the gas-phase reaction SiMe3(SiCl3) → SiMe3 + SiCl3 by PBE0-D3(BJ) → Si-Si distance to the leaving ligand in the reactant 2.339 Å, total WMBO to the leaving ligand 0.85, relaxed force constant (1/compliance constant) of the scissile bond 168 N/m, QTAIM charge of the leaving ligand in the reactant -0.60 e, electronic dissociation energy with fragments kept at their geometries in the reactant 345 kJ/mol